With DFT-r2SCAN, we obtain for glassy Ca24Si12Ti58W6 (remark: a learned potential made the glass; the alloy has partly unmixed; not converged) a thermoelectric power (TEP) at 300 K of -0.1 μV K⁻¹. With DFT-r2SCAN, we obtain for glassy Ni56Si8Y36 (remark: a learned potential made the glass; not converged) a thermoelectric power (TEP) at 300 K of 0.3 μV K⁻¹. With DFT-r2SCAN, we obtain for glassy Ge22Nb78 (remark: a learned potential made the glass; not converged) a thermoelectric power (TEP) at 300 K of 3.3 μV K⁻¹. With DFT-r2SCAN, we obtain for glassy Al20Ir28Ni36P16 (remark: a learned potential made the glass; not converged) a thermoelectric power (TEP) at 300 K of 3.3 μV K⁻¹. Calculations on glassy Ti39W29Zr32 with DFT-r2SCAN (remark: a learned potential made the glass; some cells are partly ordered; not converged) yield a thermoelectric power (TEP) at 300 K of 4.0 μV K⁻¹. Calculations on glassy Cu57Ta37Zr6 with DFT-r2SCAN (remark: a learned potential made the glass; the alloy has partly unmixed; not converged) yield a thermoelectric power (TEP) at 300 K of 2.9 μV K⁻¹. With DFT-r2SCAN, we obtain for W0.7N0.3 glass (remark: a learned potential made the glass; not converged) a thermoelectric power (TEP) at 300 K of -3.0 μV K⁻¹. Calculations on glassy Ni61Si10Ta29 with DFT-r2SCAN (remark: a learned potential made the glass; not converged) yield a thermoelectric power (TEP) at 300 K of -1.0 μV K⁻¹. With DFT-r2SCAN, we obtain for glassy Y39Zr61 (remark: a learned potential made the glass; some cells are partly ordered; not converged) a thermoelectric power (TEP) at 300 K of 0.6 μV K⁻¹. With DFT-r2SCAN, we obtain for glassy Ni67Si33 (remark: a learned potential made the glass; not converged) a thermoelectric power (TEP) at 300 K of -0.6 μV K⁻¹. With DFT-r2SCAN, we obtain for glassy B10W77Zr13 (remark: a learned potential made the glass; not converged) a thermoelectric power (TEP) at 300 K of 1.4 μV K⁻¹. With DFT-r2SCAN, we obtain for N26Ti62Zn12 glass (remark: a learned potential made the glass; some cells are partly ordered; not converged) a thermoelectric power (TEP) at 300 K of -1.3 μV K⁻¹. Calculations on amorphous Mo77Si23 with DFT-r2SCAN (remark: a learned potential made the glass; not converged) yield a thermoelectric power (TEP) at 300 K of 0.3 μV K⁻¹. With DFT-r2SCAN, we obtain for N36Ti42Zr22 glass (remark: a learned potential made the glass; not converged) a thermoelectric power (TEP) at 300 K of -1.1 μV K⁻¹.